Computed values

free-standing (100) slab of polar orthorhombic (Pca21) ZrO$_2$ with 6 cation layers, bulk P along [001], H$_2$O surface density of 1 per 26 Å² on each of the two faces | LDA on r2SCAN+rVV10 geometries (remark: the same calculation in r2SCAN+rVV10 missed its lab check; the bare film is only metastable) | average adsorption energy E$_{ads}$ per H$_2$O molecule, referenced to the clean slab (negative if favourable) -2.353 eV